amorphous InGaZnO4, Zn atom (bonded to 4 O at 1.91 to 2.03 Å), defect-free, quenched sample 4 by LAK on r2SCAN geometries (remark: such values missed their lab check; a learned potential made the glass) => ⁶⁷Zn NQCC (C_Q) 17.1 MHz